Calculated properties

compound; symmetry; case; functional; remark; result
InGaSeTe; -; sheet, two layers, turned 180°, Se over Te; rev-vdW-DF2; doubtful: the differences between the cells may be largely numerical noise or rounding; binding energy per unit area between the two layers 0.150 J/m^2
GeSb2Se4; -; isolated sheet, 2L, θ = 180°, Se atop Se; DFT (LDA); -; computed band gap E_g 0.00 eV
trigonal Pb4MnFeSe4Te2; No. 156; 1/1 superlattice; PET-OMat-S (machine-learned potential); -; "G_H 19.32 GPa; Young's modulus (Voigt–Reuss–Hill average) 50.81 GPa; second-order elastic constant C11 63.99 GPa; second-order elastic constant C12 30.87 GPa; second-order elastic constant C13 37.93 GPa; second-order elastic constant C33 74.09 GPa"
trigonal H2CaCdO2Cl2; No. 156; 3/3 superlattice; HSE06@PBE; -; computed band gap E_g 4.08 eV